DFT results

Calculations on Ba3 O9 Ti4 (C2) with r2SCAN+U yield a ΔEf of -3.1 eV atom⁻¹.

With r2SCAN, we obtain for SrAl2S4 (Cccm) a ΔEf of -1.7 eV atom⁻¹.